DFT results

Calculations on H_i in amorphous InGaZnO₄ with a low mass density of 4.75 g/cm³ (model 8 (168 atoms/cell)) with HSE06 + transition-state theory with r2SCAN prefactors (remark: a learned potential made the glass; the activation energy is too high, to judge by measurements) yield an activation energy of the defect's diffusivity (charge +1, 100 to 400 °C) of 1.80 eV and a log10 of the diffusivity's Arrhenius prefactor in cm²/s (charge +1, 100 to 400 °C) of -2.1.